DFT results

Within PBEsol, PbCd₄Te₂Se₃ (Cm) (remark: doubtful: the cell and its end members may not have kept one structure) is found to have an energy of mixing from PbCd4Te5 and PbCd4Se5 in the Imm2 structure of -2.095 meV/atom.